| Crystal | Theory | Remark | Terrace diffusion hop rate per path at 25 °C [s⁻¹] | Terrace diffusion hop rate per path at 100 °C [s⁻¹] | Terrace diffusion hop rate per path at 250 °C [s⁻¹] |
|---|---|---|---|---|---|
| single Mn adatom at a type-A step edge (square microfacet) of Pt(111) | transition-state theory on PBEsol | the same calculation in r2SCAN+rVV10 missed its lab check on barriers | 4.5e+09 | 1.6e+10 | 6.8e+10 |